## triclinic V<sub>6</sub>Zn<sub>6</sub>Cu<sub>5</sub>O<sub>26</sub> (space group P-1, #2)
r2SCAN+U results
crystallographic density D<sub>x</sub>: 4.76 g cm⁻³
energy relative to the most stable decomposition products: 16 meV per atom

## trigonal CdSb<sub>2</sub> (space group P-3m1, #164)
r2SCAN+D4 results
crystallographic density D<sub>x</sub>: 7.10 g cm⁻³
energy relative to the most stable decomposition products: 115 meV per atom
density of states at the Fermi level: 0.41 per eV per atom

## tetragonal ordered Mg<sub>0.875</sub>Cd<sub>0.0625</sub>Zn<sub>0.0625</sub>O (space group P4/mmm, #123)
HSE results
crystallographic density D<sub>x</sub>: 4.18 g cm⁻³
energy relative to the most stable decomposition products: 38 meV per atom

## Ga2AlAs3 (space group I-4m2)
r²SCAN results
crystallographic density D<sub>x</sub>: 4.75 g cm⁻³
energy relative to the most stable decomposition products: 3 meV per atom
cohesive energy E<sub>c</sub>: 3.49 eV atom⁻¹

## monoclinic Mn<sub>2</sub>CuCaO<sub>6</sub> (space group C2/m, #12)
r2SCAN+U results
crystallographic density D<sub>x</sub>: 4.25 g cm⁻³

## SrPd3O6 (space group Cmmm)
r²SCAN results
crystallographic density D<sub>x</sub>: 6.89 g cm⁻³
energy relative to the most stable decomposition products: -2 meV per atom
cohesive energy E<sub>c</sub>: 4.21 eV atom⁻¹

## tetragonal Sn<sub>2</sub>Cu<sub>2</sub>Y (space group P4/nmm, #129)
r²SCAN results
crystallographic density D<sub>x</sub>: 7.42 g cm⁻³
energy relative to the most stable decomposition products: 48 meV per atom
cohesive energy E<sub>c</sub>: 4.04 eV atom⁻¹
density of states at the Fermi level: 0.30 per eV per atom

## monoclinic FeMnSi<sub>2</sub> (space group P2<sub>1</sub>, #4)
r²SCAN results
crystallographic density D<sub>x</sub>: 6.11 g cm⁻³
energy relative to the most stable decomposition products: 37 meV per atom
cohesive energy E<sub>c</sub>: 4.60 eV atom⁻¹
density of states at the Fermi level: 0.50 per eV per atom

## triclinic Nb<sub>2</sub>Sr<sub>6</sub>O<sub>11</sub> (space group P1, #1)
r2SCAN+rVV10 results
crystallographic density D<sub>x</sub>: 5.10 g cm⁻³
energy relative to the most stable decomposition products: -8 meV per atom
cohesive energy E<sub>c</sub>: 6.18 eV atom⁻¹

## tetragonal MgTb<sub>2</sub>S<sub>4</sub> (space group I-42d, #122)
r²SCAN results
crystallographic density D<sub>x</sub>: 5.43 g cm⁻³
energy relative to the most stable decomposition products: 83 meV per atom
experiment: MgTb2S4 (MnY2S4 type): density 5.15 g/cm³ (X-ray)

## IrGa2 (space group Fddd)
r2SCAN+rVV10 results
crystallographic density D<sub>x</sub>: 11.47 g cm⁻³
energy relative to the most stable decomposition products: 147 meV per atom
cohesive energy E<sub>c</sub>: 4.90 eV atom⁻¹
density of states at the Fermi level: 0.43 per eV per atom

## RbUO3 (space group Pm-3m)
r2SCAN+U results
crystallographic density D<sub>x</sub>: 7.57 g cm⁻³
energy relative to the most stable decomposition products: -58 meV per atom